{"compound": "Mg2CdZnTeSO2", "space_group": "Pm, monoclinic", "method": "BLYP", "remark": "doubtful: it includes the strain energy of another functional's geometry", "energy of mixing ΔE_mix (reference states: Mg2CdZnS2O2 and Mg2CdZnTe2O2, both in space group Pm) [meV atom⁻¹]": 35.97}